orthorhombic ScInO3 (Pna2_1, No. 33) / r²SCAN / mean electronic relative permittivity: 4.553 / long-wavelength refractive index (mean over directions): 2.134
hexagonal KCdP (P6_3/mmc, No. 194) / HSE06 (remark: without LO-TO splitting) / top optical phonon: 278 cm⁻¹
monoclinic ordered LiBa0.5Ca0.5Sb0.75As0.25 (Cm, No. 8) / SCAN+rVV10 / calculated band gap: 0.7 eV
trigonal AcCuSeO6 (P312, No. 149) / SevenNet-l3i5+D3(BJ) (machine-learned potential) / bulk modulus: 139 GPa
HgPbSe2 (P-4m2) / HSE06 / calculated band gap: 0.8 eV
orthorhombic La2GaSi3 (Pmm2, No. 25) / r²SCAN / density: 5.403 g/cm³ / mean distance to the nearest neighbour: 2.645 Å / lattice constant a: 4.208 Å / lattice constant b: 4.454 Å / lattice constant c: 7.082 Å / mean distance from the La site to its 12 nearest neighbours: 3.271 Å
orthorhombic Hf2TiCoV4Ge4 (Amm2, No. 38), 15 GPa / r²SCAN (remark: without LO-TO splitting) / top optical phonon: 378 cm⁻¹
tetragonal Cs2CaI2Cl2 (I4/mmm, No. 139) / HSE06 / mean electron mass: 0.42 electron masses